| compound | symmetry | measured | functional | result |
|---|---|---|---|---|
| TlCaBr3 | Cmcm | - | r2SCAN | ε∞ 3.68; lowest optical phonon frequency 27 cm-1; frequency of the highest phonon mode 241 cm-1 |
| PbP2O6 | C2, #5 | - | r2SCAN | ε∞ 2.77; lowest Γ-point optical vibrational wavenumber -11 cm-1; highest Γ-point phonon frequency including LO–TO splitting 1342 cm-1 |
| CsBrO3 | R3m, #160 | - | r2SCAN | ε∞ 2.72; lowest Γ-point optical vibrational wavenumber 75 cm-1; highest Γ-point phonon frequency including LO–TO splitting 832 cm-1; mean infrared-active phonon frequency 94 cm-1 |
| TaO3CN | P21, #4 | - | r2SCAN | ε∞ 3.58; lowest Γ-point optical vibrational wavenumber 27 cm-1; highest Γ-point phonon frequency including LO–TO splitting 2371 cm-1; combined spectral width of the hyperbolic regions 705 cm-1 |
| phenakite (Be2SiO4) | - | - | r2SCAN | ε∞ 2.74; lowest optical phonon frequency 162 cm-1; highest Γ-point phonon frequency including LO–TO splitting 1122 cm-1; dielectric factor 1/ε∞ − 1/ε0 in the Fröhlich coupling 0.196 |
| Bi2LuO4Cl | P4/mmm, #123 | - | HSE06 | ε∞ 4.81; lowest Γ-point optical vibrational wavenumber 57 cm-1; highest Γ-point phonon frequency including LO–TO splitting 569 cm-1 |
| Mo2AlNaO8 | C2/c, #15 | - | r2SCAN | ε∞ 3.14; lowest Γ-point optical vibrational wavenumber 41 cm-1; highest Γ-point phonon frequency including LO–TO splitting 1012 cm-1 |
| YSeCl | P21/m, #11 | - | r2SCAN | ε∞ 4.09 |
| Bi4Ba2GeS10 | P42/mbc, #135 | - | r2SCAN | ε∞ 7.43 |
| 3R-MoS2 | - | MoS2 (2H, P63/mmc): electronic permittivity = 15.2 (in the basal plane, 298 K, Lorentz oscillator reflectance fit) | HSE06+D3 | ε∞ 12.07; lowest Γ-point optical vibrational wavenumber 308 cm-1; highest Γ-point phonon frequency including LO–TO splitting 502 cm-1 |
| LiCa2AgP2 | Pnma | - | r2SCAN | ε∞ 9.06; lowest Γ-point optical vibrational wavenumber -13 cm-1; highest Γ-point phonon frequency including LO–TO splitting 496 cm-1 |
| LiGeBO4 | P63, #173 | - | r2SCAN | ε∞ 2.34 |
| TlPdCsAs2 | Cmcm, #63 | - | r2SCAN | ε∞ 15.55 |
| HfZnF6 | R-3, #148 | - | r2SCAN | ε∞ 2.20; lowest Γ-point optical vibrational wavenumber 90 cm-1; highest Γ-point phonon frequency including LO–TO splitting 652 cm-1 |
| ThGeO4 | Cmcm, #63 | - | r2SCAN | ε∞ 3.64; lowest optical phonon frequency -108 cm-1; highest Γ-point phonon frequency including LO–TO splitting 827 cm-1 |
| NbLi3O4 | I-42m, #121 | - | r2SCAN | ε∞ 3.05; lowest Γ-point optical vibrational wavenumber 256 cm-1; highest Γ-point phonon frequency including LO–TO splitting 841 cm-1 |